First-principles data

crystal  symmetry  system  functional  remark  result  experiment
C₄H₆  C2/m  -1.5% biaxial strain parallel to (001)  r2SCAN  doubtful  effective mass of electrons 0.66 m_e  -
TiTaMo₅  Fmm2  -  MACE-MPA-0 (machine-learned potential)  -  GH 86.08 GPa; Young's modulus E in the Hill approximation 232.2 GPa; VRH Poisson's ratio 0.349; polycrystalline longitudinal sound velocity 5.963 km s⁻¹; transverse wave speed cT in a polycrystalline solid 2.875 km s⁻¹; θD^el 380.7 K  -
Al₇PAs₆  R3m  -  r2SCAN  -  hole eff. mass (directional harmonic avg.) 0.294 m_e  -
Al₆C₃N₂  R-3m  at a pressure of 6 GPa  r2SCAN  -  lattice parameter along the a axis 3.219 Å; unit cell dimension c 39.80 Å; density 3.151 g/cm3; ⟨dNN⟩ 1.881 Å; shortest Al–X distance (X in the first shell) 1.802 Å; largest Al–ligand distance in the first coordination shell 1.983 Å  Al6C3N2 (15R, R-3m) at ambient pressure: a = 3.248, c = 40.03 Å; Al6C3N2 (R-3m) at ambient pressure: density = 3.04 g/cm³
CoNi₂Cu₂Al₅  P4mm  -  r2SCAN  -  volume per atom 12 Å^3/atom  -
ReMn₂Ga  Fm-3m  -  AM05  doubtful: the average over energy may be far from the value at the Fermi level itself, and can even change the other way  density of states within about 0.2 eV of the Fermi energy 0.671 states/eV per atom  -
CuSiAsS  R3m  -  PBEsol  -  median energy of optical transitions 3.761 eV  -
2H-tantalum disulfide  P6₃/mmc  -  LDA  -  density of states within about 0.2 eV of the Fermi energy 0.784 states/eV per atom; relative total energy (P42/mnm phase taken as zero) -185.0 meV/atom  -
Ga2TeS  P-3m1  +0.8% uniaxial strain along [1-100]  rev-vdW-DF2  -  volume per atom 26 Å^3/atom  -
RbIrSbO₆  P312  [11-20], [0001] shear strain component = +3.6%  vdW-DF-C09  -  net spin moment 0.2 μB/atom  -
Ti₃Ni₂Cu  P-3m1  -  MACE-MPA-0 (machine-learned potential)  -  volume per atom 14 Å^3/atom  -
Pb₂ZrTiO₆ (PZT 50/50)  P4mm  -  HSEsol  -  calculated electronic band gap 2.9 eV  -
B20 PtAl  P213  -  r2SCAN  -  lattice parameter along the a axis 4.878 Å; density 12.71 g/cm3; ⟨dNN⟩ 2.603 Å; shortest Pt–X distance (X in the first shell) 2.603 Å; largest Pt–ligand distance in the first coordination shell 2.625 Å  a = 4.866 Å (FeSi type), density = 12.8 g/cm³ (X-ray)
TaTi₂Se₄Te₂  P3m1  -  SCAN+rVV10  -  formation enthalpy -0.8 eV atom⁻¹  -
Al5PAs3Sb  C2  C2 order with 50% unlike pairs  AK13  -  hole eff. mass (directional harmonic avg.) 0.379 m_e  -
PbCdF4  P4/mmm  at 5 GPa  PET-OMat-S+D3(BJ) (machine-learned potential)  -  volume per atom 15 Å^3/atom  -
MgCdSe₂  P-4m2  -  PBEsol+D3(BJ)  -  volume per atom 27 Å^3/atom  -
Hf₄O₄TeS₃  Pmm2  -  rev-vdW-DF2  doubtful: the cells may differ in a second way, such as a distortion that only some of them made, so their differences needn't come from the stated change  relative energy taking the I4mm atomic ordering with 57% unlike-species pairs as zero 10.37 meV/atom  -
CrRu4  I4/m  -  r2SCAN  -  formation enthalpy 0.2 eV atom⁻¹  -
C12H16Cl2AuN4O8  P-1  -  HSE06+D3(BJ)  -  calculated electronic band gap 0.0 eV  -
InYAl₂N₄  P3m1  -1.5% biaxial strain parallel to (0001)  PBEsol  doubtful  total (electronic + ionic) dielectric constant 12  -
RhLi₇  Fm-3m  -  HSE06  -  density of states within about 0.2 eV of the Fermi energy 0.320 states/eV per atom  -
TaNb2Cr2N5  Imm2  at 10 GPa  HISS  -  maximum local spin moment 2.565 Bohr magnetons  -
Zn₃Bi₂S₂Cl₈  C2/m  -  rev-vdW-DF2+U  -  hole eff. mass (directional harmonic avg.) 1.549 m_e  -